DFT results

At the DFT-PBEsol level, Tl2PdF3Cl in #38 (remark: without LO-TO splitting) shows a highest phonon wavenumber at q = 0 (without LO–TO splitting) of 490 1/cm.

At the DFT-PBEsol level, ScBiO4 in #65 (+0.5% (010) biaxial strain) shows a mean atomic volume of 13 Å³ per atom.

At the vdW-DF level, Mo2IrNiSi2 in F-43m (at 4 GPa) shows a density of states within about 0.4 eV of the Fermi energy of 0.949 states/eV per atom.

According to DFT-PBEsol, a 2D sheet of ordered In0.75Ga0.25Te (uniaxial strain of +1.5% parallel to the shortest primitive vector, no Poisson relaxation) has a CBM effective mass of 0.17 m_e.

At the PET-OMat-S (machine-learned potential) level, Fe3Ag5CoNi in #6 shows a mean atomic volume of 15 Å³ per atom.

According to DFT (LDA), silver gallium telluride (AgGaTe2) in #122 (remark: doubtful: the gap is so narrow that the bands may be inverted) has a m_h* (harmonic average over directions) of 0.069 m_e.

At the hybrid DFT (HSE06) level, ordered Mg0.5Cd0.5CoNiIn in #115 shows a density of states within about 0.2 eV of the Fermi energy of 0.295 states/eV per atom, a near-E_F spin polarization of -11.70 % and a maximum spin magnetic moment on a single atom of 1.838 Bohr magnetons.

According to DFT-PBEsol, niobium arsenide (NbAs) in #109 (uniaxial strain ε = -0.75% along [110]) has a strain energy per atom of 0.867 meV/atom and an axial stress under uniaxial loading (tensile positive) of -2.218 GPa.

At the DFT (r2SCAN) level, TlPbGeO3F in #187 (P = 10 GPa) shows a calculated lowest direct band-gap energy E_dir of 2.910 eV.

According to hybrid DFT (HSE06), Sr6ZnAl in Cmmm (remark: doubtful: it includes the strain energy of another functional's geometry) has a heat of formation of -0.1 eV atom⁻¹.

According to DFT (r2SCAN), Mo2TiSiC4 in P3m1 has a heat of formation of 0.1 eV atom⁻¹.

At the MACE-MPA-0 (machine-learned potential) level, FeGaZn in #47 (remark: without LO-TO splitting) shows a highest phonon wavenumber at q = 0 (without LO–TO splitting) of 283 1/cm.